cubic Y2O3 (Ia-3), Ge on Y's site next to interstitial H, charge -1, spin 1/2, on the Y site with 6 O at a mean 2.28 Å, about C1 symmetry, nucleus: O with 1 Ge at 1.92 Å and 3 Y at 2.23 to 2.39 Å, 1.92 Å from the atom with the most spin; r2SCAN on HSE06 geometries (remark: this charge is never the stable one; in a test radical the isotropic part was over 25% off the all-electron value); ¹⁷O A_iso -10.5 MHz; ¹⁷O anisotropic hfi parameter (A∥ − a)/2 -7.82 MHz
SrF2 (Fm-3m, cubic), cubic fluorite phase, [110] tensile loading, zero lateral and shear stresses; DFT-r2SCAN (remark: past the first instability in r2SCAN); true tensile stress at 30% strain 11.5 GPa; true tensile stress at 32.5% strain 11.2 GPa
HfSiO4 (I41/amd, tetragonal), vanadium-for-silicon substitution; DFT-r2SCAN; d_min(V–O), q = -2 1.90 Å; off-centre displacement of the V atom at charge -2 0.00 Å
am-Ga2O3, Ga atom (with a share of the trapped electrons; neighbours O at 1.91, 2.03, 2.05 and 2.19 Å; nearest metal Ga at 2.51 Å; 1.6 Å from the defect) at an O vacancy (charge 0; the missing O was bonded to 3 Ga; nearest metals Ga at 1.6 Å, Ga at 1.6 Å, Ga at 2.7 Å, Ga at 3.1 Å and Ga at 3.6 Å); DFT-r2SCAN (remark: such values missed their lab check; a learned potential made the glass); gallium-71 quadrupolar coupling C_Q -29.0 MHz; EFG tensor asymmetry 0.36
Sr-doped monoclinic Hf0.5Zr0.5O2 (P21/c) with 3.12% of cation sites doped, charge-compensating O vacancies on 1.56% of O sites and uncompensated O vacancies on a further 1.56%, fully relaxed Zr16Hf15SrO62 supercell, one special quasi-random structure; DFT-r2SCAN (remark: not checked against measurements); pseudocubic lattice parameter, shortest axis 5.138 Å; intermediate edge length of the pseudocubic cell 5.216 Å; longest pseudocubic axis 5.311 Å
(0001) slab in vacuum with 10 cation layers cleaved from bulk wurtzite ZnO (space group P6_3mc), 2×2 periodicity, ion pairs adsorbed at 2 per 36 Å², OH⁻ on the positive side and H⁺ on the negative side; r2SCAN+rVV10 (remark: not checked against measurements); Δd_1,2/d_bulk (cation layers counted from the positive-polarization face) 0.9 %; Δd_2,3/d_bulk (cation layers counted from the positive-polarization face) 0.0 %; Δd_3,4/d_bulk (cation layers counted from the positive-polarization face) 0.2 %; Δd_4,5/d_bulk (cation layers counted from the positive-polarization face) 0.2 %; Δd_5,6/d_bulk (cation layers counted from the positive-polarization face) 0.3 %; Δd_6,7/d_bulk (cation layers counted from the positive-polarization face) 0.2 %
3C-SiC (F-43m), Zn on Si's site, 3C polytype, charge -1, spin 1/2, about C3v symmetry, nucleus: Si with 4 C at 1.88 to 1.89 Å, 3.43 Å from the atom with the most spin, mean of 3 alike; PBEsol on HSE06 geometries; site spin magnetisation (Voronoi-cell integration) 0.000 electrons
wurtzite AlN with Ga on 12.5% of the cation sites and Gd on 12.5% of the cation sites, stress-free, one quasi-random Al36Ga6Gd6N48 cell, uniform polarization reversal through the layered hexagonal structure; r2SCAN+rVV10 (remark: not checked against measurements); energy barrier to polarisation reversal, ΔEb 266.3 meV per formula unit; ΔE(reversed − initial), same dopant site occupancy -1.1 meV per formula unit